| Crystal | Symmetry | Theory | Remark | Result |
|---|---|---|---|---|
| trigonal Rb<sub>3</sub>BrI<sub>2</sub> | P-3m1, no. 164 | MACE-MPA-0 (machine-learned potential) | - | polycrystalline shear modulus in the Voigt-Reuss-Hill approximation 4.95 GPa; E<sub>Hill</sub> 12.81 GPa; single-crystal elastic constant C11 16.45 GPa; single-crystal elastic constant C12 6.38 GPa; single-crystal elastic constant C13 8.23 GPa; single-crystal elastic constant C33 15.26 GPa |
| cubic Hg<sub>4</sub>TeSe<sub>3</sub> | P-43m, no. 215 | Stillinger-Weber (force field) | - | polycrystalline shear modulus in the Voigt-Reuss-Hill approximation 17.40 GPa; E<sub>Hill</sub> 46.68 GPa; single-crystal elastic constant C11 66.40 GPa; single-crystal elastic constant C12 40.34 GPa; single-crystal elastic constant C44 21.12 GPa; Poisson's ratio (Hill) 0.341 |
| cubic MgCdAl<sub>4</sub>O<sub>8</sub> | F-43m, no. 216 | MACE-MPA-0 (machine-learned potential) | - | polycrystalline shear modulus in the Voigt-Reuss-Hill approximation 74.37 GPa; E<sub>Hill</sub> 195.4 GPa; single-crystal elastic constant C11 228.7 GPa; single-crystal elastic constant C12 148.4 GPa; single-crystal elastic constant C44 112.2 GPa |
| Hg2SSe | P63mc | DFT (PBE) | doubtful | polycrystalline shear modulus in the Voigt-Reuss-Hill approximation 14.09 GPa; E<sub>Hill</sub> 38.31 GPa; single-crystal elastic constant C11 65.10 GPa; single-crystal elastic constant C12 39.74 GPa; single-crystal elastic constant C13 30.89 GPa; single-crystal elastic constant C33 76.93 GPa |
| zinc-blende AlP | F-43m | MACE-MPA-0+D3(BJ) (machine-learned potential) | - | polycrystalline shear modulus in the Voigt-Reuss-Hill approximation 43.72 GPa; E<sub>Hill</sub> 114.7 GPa; single-crystal elastic constant C11 135.4 GPa; single-crystal elastic constant C12 84.97 GPa; single-crystal elastic constant C44 63.23 GPa; Poisson's ratio (Hill) 0.312 |
| tetragonal ZrSiSe | P4/nmm, no. 129 | MACE-MPA-0 (machine-learned potential) | - | polycrystalline shear modulus in the Voigt-Reuss-Hill approximation 81.03 GPa; E<sub>Hill</sub> 189.4 GPa; single-crystal elastic constant C11 247.1 GPa; single-crystal elastic constant C12 71.22 GPa; single-crystal elastic constant C13 47.85 GPa; single-crystal elastic constant C33 107.2 GPa |
| rhombohedral BiSbSe<sub>3</sub> | R3m, no. 160 | SevenNet-l3i5+D3(BJ) (machine-learned potential) | - | polycrystalline shear modulus in the Voigt-Reuss-Hill approximation 17.72 GPa; E<sub>Hill</sub> 46.13 GPa; single-crystal elastic constant C11 73.67 GPa; single-crystal elastic constant C12 30.27 GPa; single-crystal elastic constant C13 28.52 GPa; single-crystal elastic constant C33 41.78 GPa |
| AuInCo4Se8 | F-43m | MACE-MPA-0 (machine-learned potential) | - | polycrystalline shear modulus in the Voigt-Reuss-Hill approximation 26.79 GPa; E<sub>Hill</sub> 72.28 GPa; single-crystal elastic constant C11 105.4 GPa; single-crystal elastic constant C12 66.97 GPa; single-crystal elastic constant C44 33.45 GPa |